Compound  Space group  System  Functional  Remark  d$_{min}$(C–C) at peak stress (neighbor pairs of the unstrained lattice) [angstrom]  Length of the longest original C–C bond at the stress maximum [angstrom]
C (carbon)  Fd-3m, cubic  in shear on (001) along [100], other stresses relaxed  DFT (r2SCAN)  past the first instability in r2SCAN  1.43  1.81